DFT results

Calculations on Ga on Zr's site next to Si on Zr's site in monoclinic ZrO2 (P21/c) (charge 0, spin 1/2, about C1 symmetry, nucleus: Zr with 7 O at 2.04 to 2.36 Å, 2.16 Å from the atom with the most spin) with r²SCAN on HSE06 geometries (remark: a lower, rearranged state exists; the isotropic part is numerically unsure by about 3 MHz; the isotropic part lacks core polarization; in a test radical the isotropic part was over 25% off the all-electron value) yield an isotropic ⁹¹Zr hyperfine coupling a of 8.13 MHz.